compound & symmetry & case & theory & remark & mean electron mass [electron masses] & experiment \\
\hline
Zr3SiO8 & P-43m & +2.4% uniaxial strain along [110] & GGA-PBEsol & - & 2.60 & - \\
4H-SiC & P63mc & +2% uniaxial strain along [0001] & GFN1-xTB (tight binding) & - & 0.53 & unstrained SiC (4H, P63mc): electron mass 0.36 m_e (conductivity) \\
GeO$_8$Sn$_3$ & C2/m & - & GGA-PBEsol & - & 0.18 & - \\
Ta3N5 & Cmcm & -3.6% biaxial strain in the (001) plane, other dimensions held & DFT-LDA & - & 0.33 & - \\
hafnium zirconate & C2/m & on the lattice of HfTiO4 & r²SCAN & - & 1.57 & - \\
CdO$_6$Si$_2$Zn & R3 & +1.5% biaxial strain in the (0001) plane & PBE+D3(BJ) & - & 0.30 & - \\
ZrPtS2Se2 & P2/m & - & DFT-LDA & doubtful: the gap is so narrow that the bands may be inverted & 0.47 & - \\
Ge$_5$N$_8$Si & R$\bar{3}$m & -1.2% uniaxial strain along [1-100] & GGA-PBEsol & - & 0.38 & - \\
ZrTiO4 & P-4m2 & at 8 GPa & RPBE & doubtful & 1.00 & - \\
NbO$_8$TaY$_2$ & C2 & - & LAK & - & 2.98 & - \\
HfO$_6$Sn$_2$Zr & P4/mmm & - & RPBE & doubtful & 0.26 & - \\
Ge7S3Se4 & R3m & R3m order with 29% unlike pairs & GGA-PBEsol & doubtful: the gap is so narrow that the bands may be inverted & 0.12 & - \\
B3N2P & Cm & - & rev-vdW-DF2 & - & 0.41 & - \\
GeO$_4$Si & C2 & +2.4% uniaxial strain along [100] & GGA-PBE & - & 0.65 & - \\
Ag$_5$Cl$_2$PS$_4$ & Amm2 & -0.8% biaxial strain in the (010) plane & GLLB-SC & - & 0.25 & - \\
Al$_4$As$_3$P & P$\bar{4}$m2 & - & GGA-PBEsol & - & 0.30 & - \\